## ordered GeSe0.25S0.75 [P-1, #2], point defect P_S, chemically ordered alloy, 2i site, 3 Ge neighbors, mean bond length 2.44 Å
HSE06 results
nearest-neighbour P–Se distance, charge state +1: 2.32 Å
displacement of P from the lattice site in charge state +1: 0.68 Å
nearest-neighbour P–Ge distance, charge state 0: 2.41 Å
displacement of P from the lattice site in charge state 0: 0.15 Å
nearest-neighbour P–Ge distance, charge state -1: 2.43 Å
displacement of P from the lattice site in charge state -1: 0.15 Å